First-principles data

At the r2SCAN level, rhombohedral Co-Pt-Al compound CoPt<sub>3</sub>Al<sub>4</sub> [R3, rhombohedral] shows a crystal density of 11.21 g cm⁻³, an average distance from each atom to its closest neighbor of 2.490 Å, a unit cell dimension a of 6.817 Å, a lattice parameter c of 8.301 Å, a mean interatomic distance between platinum and its 7 nearest neighbouring atoms of 2.585 Å and a mean interatomic distance between cobalt and its 7 nearest neighbouring atoms of 2.554 Å. At the r2SCAN level, monoclinic Ni-Cu-Ag-Al compound Ni<sub>2</sub>CuAg<sub>5</sub>Al<sub>2</sub> [Pm, monoclinic] shows a crystal density of 8.521 g cm⁻³, an average distance from each atom to its closest neighbor of 2.632 Å, a unit cell dimension a of 4.888 Å, a lattice parameter b of 2.818 Å, a lattice parameter c of 11.06 Å and a β (conventional cell) of 98.15 °. At the PBEsol level, tetragonal AgZnCdTlS<sub>4</sub> [I-4, tetragonal] shows a crystal density of 5.510 g cm⁻³, an average distance from each atom to its closest neighbor of 2.403 Å, a unit cell dimension a of 5.729 Å, a lattice parameter c of 11.36 Å, a mean interatomic distance between cadmium and its 4 nearest neighbouring atoms of 2.534 Å and a mean interatomic distance between zinc and its 4 nearest neighbouring atoms of 2.331 Å. According to PBEsol, orthorhombic Mn-Sn-Pb compound Mn<sub>2</sub>Sn<sub>3</sub>Pb [Fmm2, orthorhombic] has a crystal density of 9.546 g cm⁻³, an average distance from each atom to its closest neighbor of 2.763 Å, a unit cell dimension a of 5.393 Å, a lattice parameter b of 9.379 Å, a lattice parameter c of 9.260 Å and a mean interatomic distance between tin and its 15 nearest neighbouring atoms of 3.221 Å. According to HSE06, monoclinic La<sub>2</sub>BiSn<sub>3</sub>O<sub>6</sub>Br<sub>3</sub> [Cm, monoclinic] has a crystal density of 6.540 g cm⁻³, an average distance from each atom to its closest neighbor of 2.474 Å, a unit cell dimension a of 12.57 Å, a lattice parameter b of 5.624 Å, a lattice parameter c of 10.53 Å and a β (conventional cell) of 126.5 °. According to r2SCAN, monoclinic Al-Pt-Pd compound AlPtPd<sub>2</sub> [C2/m, monoclinic] has a crystal density of 12.40 g cm⁻³, an average distance from each atom to its closest neighbor of 2.726 Å and a mean interatomic distance between aluminum and its 12 nearest neighbouring atoms of 2.741 Å. According to r2SCAN, orthorhombic ruthenium nickel silicide (RuNi<sub>3</sub>Si<sub>2</sub>) [Pmc2<sub>1</sub>, orthorhombic] has a crystal density of 8.052 g cm⁻³, an average distance from each atom to its closest neighbor of 2.283 Å, a unit cell dimension a of 3.600 Å, a lattice parameter b of 6.885 Å, a lattice parameter c of 5.546 Å and a mean interatomic distance between silicon and its 9 nearest neighbouring atoms of 2.378 Å. According to PBEsol, orthorhombic francium sodium lithium phosphide (FrNaLiP) [Pmn2<sub>1</sub>, orthorhombic] has a crystal density of 4.149 g cm⁻³, an average distance from each atom to its closest neighbor of 2.958 Å, a unit cell dimension a of 4.691 Å, a lattice parameter b of 7.050 Å, a lattice parameter c of 6.873 Å and a mean interatomic distance between sodium and its 6 nearest neighbouring atoms of 2.785 Å.